Calculated properties

Measurements on TiO2 (anatase, I41/amd) find a smallest direct gap of 3.5 eV. Measurements on TiO2 (α) find a density of 4.14 g/cm³.
Q: What does HSE give for TiO2 (Pbcn)?
A: The calculated least direct gap is 3.55 eV, the density is 4.30 g/cm³ and the energy above competing phases is 33 meV/atom.